DFT results

Compound; Symmetry; System; Functional; Remark; Result
Pb2CdSnSe2S2; Pm; biaxial ε_∥ = -1.6%, (100) plane; r²SCAN; -; "lattice constant a 7.394 Å; lattice constant b 4.117 Å; lattice constant c 20.04 Å; density 7.085 g/cm³; mean distance to the nearest neighbour 2.867 Å; shortest distance from Pb to its first shell of neighbours 2.917 Å"
Co3Ni; P63/mmc; uniaxial [1-100] strain of -1.6%; PBEsol; -; "lattice constant a 4.853 Å; lattice constant c 3.980 Å; density 9.529 g/cm³; mean distance to the nearest neighbour 2.417 Å; shortest distance from Ni to its first shell of neighbours 2.425 Å; longest distance from Ni to its first shell of neighbours 2.468 Å"
FrLiHgSe2; I-4m2; -; PBEsol; doubtful; static dielectric constant 14.2
Sc3Mn2IrSnGe2; Amm2; uniaxial [010] strain of +1.5%; r²SCAN; -; calculated band gap 0.00 eV
RbKCdO2; I4mm; ε_biax = +3% in the (001) plane, all other strains zero; revTPSS; -; mean electron effective mass 0.66 m_e
ScAgZn4; P63mc; -; r²SCAN+SOC; -; density of states within about 0.4 eV of the Fermi level 0.480 states/eV per atom
alpha-N; Pa-3; at p = 1 GPa; r²SCAN+D3(BJ); doubtful: the pseudopotential, basis or grid may have caused an error; hole mass (harmonic mean over directions) 6.749 m_e
TiSiO4; Pmmm; biaxial ε_∥ = -2%, (001) plane; rigid-ion Morse (force field); -; volume 9.1 Å³/atom
FeB-type MnB; Pnma; ε_biax = +1.5% in the (010) plane, all other strains zero; r²SCAN; -; "mean distance to the nearest neighbour 1.989 Å; shortest distance from B to its first shell of neighbours 1.803 Å; longest distance from B to its first shell of neighbours 1.803 Å"
β′-TaRu; -; biaxial ε_∥ = -0.5%, (100) plane; PBEsol; -; calculated band gap 0.00 eV
Sc2YAlN4; Cm; -; LDA; -; calculated smallest direct gap 1.220 eV
Sc2GeO5; C2/c; ε = +2% along [010], all other strain components zero; AM05; -; mean electron effective mass 1.01 m_e